1. BAs in #216, (111) biaxial tension, equal in-plane strains, zero out-of-plane normal stress: HSE06 on r2SCAN geometries (remark: on a coarse k-mesh that may miss the band edges) band gap at the r2SCAN maximum stress 0.06 eV
2. AlN (aluminum nitride) in #186, decohesion at a (10-10) layer of carbon atoms substituting for nitrogen, WZ phase, C coverage of the plane 1.62 nm⁻² = 1 per 4 primitive surface cells, cell charge q = 0, interlayer distance at the cut 1.79 Å, both surfaces Al–N terminated: DFT (r2SCAN) (remark: on a k-mesh that may miss the band edges) calculated band gap at large rigid separation 0.84 eV
3. Ge in #227, ordered alloy formed by replacing 1 out of every 16 Ge atoms with Si, R3m Ge15Si cell, zero net charge, [111] tensile loading, transverse and shear stresses relaxed: HSE06 on r2SCAN geometries (remark: on a coarse k-mesh that may miss the band edges) E_LUMO − E_HOMO at the r²SCAN σ_max (0 in case of carrier doping by the impurity) 0.00 eV
4. InAs (indium arsenide) in #216, relaxed (111)[11-2] shear, constant hydrostatic P = 4 GPa, stress and strain measured from the pressurized state: HSE06 on r2SCAN geometries (remark: on a coarse k-mesh that may miss the band edges) band gap at the r2SCAN maximum stress 0.22 eV
5. AlSb in F-43m, in tension along [111], other stresses relaxed: DFT (r2SCAN) (remark: on a k-mesh that may miss the band edges) calculated Eg at 0% strain in tension 1.50 eV, calculated Eg at 1% strain in tension 1.47 eV, calculated Eg at 2.5% strain in tension 1.40 eV, calculated Eg at 5% strain in tension 1.24 eV, calculated Eg at 7.5% strain in tension 1.05 eV, calculated Eg at 10% strain in tension 0.72 eV
6. GaAs (gallium arsenide) in #216, ordered alloy formed by replacing 1 out of every 8 Ga atoms with Mn, F-43m Ga7MnAs8 cell, zero net charge, [111] tensile loading, transverse and shear stresses relaxed: HSE06 on r2SCAN geometries (remark: on a coarse k-mesh that may miss the band edges) E_LUMO − E_HOMO at the r²SCAN σ_max (0 in case of carrier doping by the impurity) 0.00 eV
7. InP in F-43m, ordered alloy with N on 1 of 8 P sites, neutral In8P7N cell of symmetry F-43m, in shear on (111) along [11-2], other stresses relaxed: DFT (r2SCAN) (remark: on a k-mesh that may miss the band edges) calculated E_LUMO − E_HOMO (shear strain = 0%, zero if carrier-doped by the guest) 0.00 eV, calculated E_LUMO − E_HOMO (shear strain = 1.4%, zero if carrier-doped by the guest) 0.00 eV, calculated E_LUMO − E_HOMO (shear strain = 3.5%, zero if carrier-doped by the guest) 0.11 eV, calculated E_LUMO − E_HOMO (shear strain = 7%, zero if carrier-doped by the guest) 0.15 eV, calculated E_LUMO − E_HOMO (shear strain = 10.5%, zero if carrier-doped by the guest) 0.18 eV, calculated E_LUMO − E_HOMO (shear strain = 14%, zero if carrier-doped by the guest) 0.22 eV
8. MgAl2O4 (magnesium aluminum oxide) in #227, spinel structure, sheared along [-1-12] on (111), with the other stress components free to relax: DFT (r2SCAN) (remark: past the first instability in r2SCAN; on a coarse k-mesh that may miss the band edges) band gap at the r2SCAN maximum stress 5.24 eV
9. SiC in F-43m, in compression along [111], other stresses relaxed: HSE06 on r2SCAN geometries (remark: on a coarse k-mesh that may miss the band edges) band gap at the r2SCAN maximum stress 0.00 eV
10. GaSb (gallium antimonide) in #216, uniaxial strain ⊥ (110), zero transverse strain: DFT (r2SCAN) (remark: on a k-mesh that may miss the band edges) calculated Eg at 0% strain in tension 0.38 eV, calculated Eg at 1.2% strain in tension 0.26 eV, calculated Eg at 3% strain in tension 0.11 eV, calculated Eg at 6% strain in tension 0.05 eV, calculated Eg at 9% strain in tension 0.00 eV, calculated Eg at 12% strain in tension 0.00 eV
11. PbS (lead sulfide) in #225, cleavage fracture on (111) planes, cleavage between adjacent Pb and S planes spaced 1.73 Å apart: DFT (r2SCAN) (remark: on a k-mesh that may miss the band edges) calculated Eg (rigid opening δ = 1.05 Å) 0.31 eV, calculated Eg (rigid opening δ = 1.4 Å) 0.00 eV, calculated Eg (rigid opening δ = 1.9 Å) 0.00 eV, calculated Eg (rigid opening δ = 2.6 Å) 0.00 eV, calculated Eg (rigid opening δ = 3.6 Å) 0.00 eV
12. Al2O3 (aluminum oxide) in #167, cleavage fracture on (01-11) planes, corundum-type structure, a corrugated cut whose sides interlock by 0.44 Å, with O outermost on both sides: DFT (r2SCAN) (remark: this cut was chosen for its relaxed work, and a flat one may break fewer bonds; on a k-mesh that may miss the band edges) calculated Eg (rigid opening δ = 0.15 Å) 6.93 eV, calculated Eg (rigid opening δ = 0.3 Å) 6.55 eV, calculated Eg (rigid opening δ = 0.45 Å) 6.06 eV, calculated Eg (rigid opening δ = 0.6 Å) 5.53 eV, calculated Eg (rigid opening δ = 0.8 Å) 4.82 eV, calculated Eg (rigid opening δ = 1.05 Å) 3.99 eV
13. CdTe (cadmium telluride) in #216, fully relaxed (110)[001] shear deformation: DFT (r2SCAN) (remark: on a coarse k-mesh that may miss the band edges) band gap at the r2SCAN maximum stress 0.32 eV
14. AlAs (aluminum arsenide) in #216, under uniaxial tension along [221], all other stress components relaxed: HSE06 on r2SCAN geometries (remark: on a coarse k-mesh that may miss the band edges) band gap at the r2SCAN maximum stress 0.95 eV
15. PbTe (lead telluride) in #225, cleavage fracture on (111) planes, cleavage between adjacent Te and Pb planes spaced 1.89 Å apart: DFT (r2SCAN) (remark: on a k-mesh that may miss the band edges) calculated Eg (rigid opening δ = 0.15 Å) 1.06 eV, calculated Eg (rigid opening δ = 0.3 Å) 1.02 eV, calculated Eg (rigid opening δ = 0.45 Å) 0.96 eV, calculated Eg (rigid opening δ = 0.6 Å) 0.89 eV, calculated Eg (rigid opening δ = 0.8 Å) 0.75 eV, calculated Eg (rigid opening δ = 0.97 Å) 0.55 eV
16. TiO2 (titanium oxide) in #136, rutile-type structure, shear on (010) along [001], other stresses relaxed: HSE06 on r2SCAN geometries (remark: past the first instability in r2SCAN; on a coarse k-mesh that may miss the band edges) band gap at the r2SCAN maximum stress 2.72 eV